Calculated properties

Task: estimate the PBEsol result for Y_Cr in C15 TiCr₂ (1 in every 16 substituted).
Answer: substitution energy 3.6 eV

Task: estimate the r²SCAN result for Caᵢ× in calcium titanium oxide Ca₂TiO₄ [Fddd] (28 atoms per supercell, pure elements as reference).
Answer: formation energy E_f 3.1 eV

Q: What does PBEsol give for Cl_S× in Gd₂SCl₄ [C2/c] (28-atom supercell)?
A: The net spin magnetic moment per cell is 55 μ_B and the largest atomic spin magnetic moment is 6.853 μ_B.

Task: estimate the MACE-MPA-0 (machine-learned potential) result for V_O× (site 1 of 6) in tantalum niobium oxide TaNbO₅ [C2] (28 atoms per supercell, pure elements as reference).
Answer: formation energy E_f 5.0 eV

Q: What does HSE06 give for W_Ta× in ordered Ta₀.₅Nb₀.₅W [Fm3̄m] (32 atoms per supercell, pure elements as reference) (remark: doubtful: it includes the strain energy of another functional's geometry)?
A: The formation energy E_f is -0.1 eV.

Q: What does PBEsol give for As_Te (site 1 of 4) in Cd₁₀SSe₅Te₄ [P1] (1 in every 8 substituted)?
A: The substitution energy is 1.2 eV.

Task: estimate the PBEsol+DMFT result for V_Zr× (site 1 of 2) in ordered Zr₀.₇₅Ti₀.₂₅N [I4/mmm] (32-atom supercell).
Answer: maximum PM-phase persistent d-shell moment 0.143 μ_B and maximum equal-time d-shell moment 1.422 μ_B

Task: estimate the r²SCAN result for Si_P (next to 2 Al, 1 Ga and 1 P) in ordered Ga₀.₅Al₀.₅P [P2₁/m] (1 in every 16 substituted).
Answer: lattice parameter along the a axis 6.669 Å, b lattice parameter 3.864 Å, lattice constant c 6.854 Å, mean dopant-site bond length (CN = 4) 2.375 Å and per-atom volume change ΔV/V_0 0.615 %